DFT results

Formula  Symmetry  Case  Method  Result
elemental silicon (Si)  Fd-3m, cubic  recoiling Si atom, bonded to 4 Si, 144-atom cell at 0 K, kicked along [1 0.47 0.85], 16° from pointing at a bonded neighbour, on a line that passes 0.7 Å from the Si atom 2.3 Å ahead, one trajectory after a recoil of 14.3 eV  r²SCAN molecular dynamics  displacement of the primary knock-on atom from its lattice site at 3.43 fs 0.34 Å; displacement of the primary knock-on atom from its lattice site at 5.83 fs 0.56 Å; displacement of the primary knock-on atom from its lattice site at 8.54 fs 0.77 Å; displacement of the primary knock-on atom from its lattice site at 12.15 fs 0.96 Å; displacement of the primary knock-on atom from its lattice site at 17.55 fs 1.09 Å; displacement of the primary knock-on atom from its lattice site at 25.17 fs 1.19 Å
gallium(III) arsenide (GaAs)  F-43m, cubic  recoiling As atom, bonded to 4 Ga, 144-atom cell at 0 K, kicked about 3° off [110], 33° from pointing at a bonded neighbour, on a line that passes 0.2 Å from the As atom 4.0 Å ahead, one trajectory after a recoil of 27.1 eV  r²SCAN molecular dynamics  displacement of the primary knock-on atom from its lattice site at 5.37 fs 0.45 Å; displacement of the primary knock-on atom from its lattice site at 8.15 fs 0.67 Å; displacement of the primary knock-on atom from its lattice site at 12.56 fs 1.00 Å; displacement of the primary knock-on atom from its lattice site at 19.21 fs 1.43 Å; displacement of the primary knock-on atom from its lattice site at 26.37 fs 1.85 Å; displacement of the primary knock-on atom from its lattice site at 40.45 fs 2.55 Å
SiO2  -  recoiling Si atom, α-quartz structure, bonded to 4 O, 180-atom cell at 0 K, kicked about 3° off the line of one of its bonds, away from that neighbour, 66° from pointing at a bonded neighbour, 68° from the c axis, on a line that passes 1.4 Å from the Si atom 4.7 Å ahead, one trajectory after a recoil of 39.1 eV  r²SCAN molecular dynamics  displacement of the primary knock-on atom from its lattice site at 37.21 fs 4.04 Å; displacement of the primary knock-on atom from its lattice site at 55.77 fs 4.61 Å; displacement of the primary knock-on atom from its lattice site at 81.69 fs 5.11 Å; displacement of the primary knock-on atom from its lattice site at 123.84 fs 5.11 Å; displacement of the primary knock-on atom from its lattice site at 186.12 fs 4.48 Å; displacement of the primary knock-on atom from its lattice site at 276.51 fs 3.60 Å
AlN  P63mc  recoiling N atom, wurtzite structure, bonded to 4 Al, 192-atom cell at 0 K, kicked along [0.11 0.08 -0.19 -1], 10° from pointing at a bonded neighbour, on a line that passes 0.3 Å from the Al atom 1.9 Å ahead, one trajectory after a recoil of 51.4 eV  r²SCAN molecular dynamics  displacement of the primary knock-on atom from its lattice site at 294.3 fs 2.79 Å
SiGe  F-43m  recoiling Ge atom, bonded to 4 Si, 144-atom cell at 0 K, kicked along [-0.2 -1 -0.57], 29° from pointing at a bonded neighbour, on a line that passes 1.2 Å from the Si atom 2.1 Å ahead, one trajectory after a recoil of 22.6 eV  r²SCAN molecular dynamics  displacement of the primary knock-on atom from its lattice site at 665.39 fs 0.51 Å; displacement of the primary knock-on atom from its lattice site at 999.11 fs 0.09 Å
trisilicon tetranitride (Si3N4)  -  recoiling Si atom, β-Si3N4 structure, bonded to 4 N, 182-atom cell at 0 K, kicked along [0.18 -0.36 0.18 -1], 49° from pointing at a bonded neighbour, on a line that passes 0.8 Å from the Si atom 4.1 Å ahead, one trajectory after a recoil of 67.5 eV  r²SCAN molecular dynamics  displacement of the primary knock-on atom from its lattice site at 36.44 fs 3.73 Å; displacement of the primary knock-on atom from its lattice site at 55.31 fs 3.93 Å; displacement of the primary knock-on atom from its lattice site at 82.74 fs 3.95 Å; displacement of the primary knock-on atom from its lattice site at 122.69 fs 3.98 Å; displacement of the primary knock-on atom from its lattice site at 184.51 fs 4.03 Å; displacement of the primary knock-on atom from its lattice site at 277.1 fs 4.46 Å
magnesia (MgO)  Fm-3m, cubic  recoiling Mg atom, bonded to 6 O, 184-atom cell at 0 K, kicked along [0.39 -0.47 -1], 32° from pointing at a bonded neighbour, on a line that passes 1.1 Å from the O atom 1.8 Å ahead, one trajectory after a recoil of 61.6 eV  r²SCAN molecular dynamics  displacement of the primary knock-on atom from its lattice site at 386.31 fs 4.20 Å; displacement of the primary knock-on atom from its lattice site at 576.9 fs 4.48 Å
SiC  F-43m  recoiling C atom, bonded to 4 Si, 184-atom cell at 0 K, kicked along [0.32 -0.48 1], 26° from pointing at a bonded neighbour, on a line that passes 0.8 Å from the Si atom 1.7 Å ahead, one trajectory after a recoil of 39.1 eV  r²SCAN molecular dynamics  displacement of the primary knock-on atom from its lattice site at 270.98 fs 4.53 Å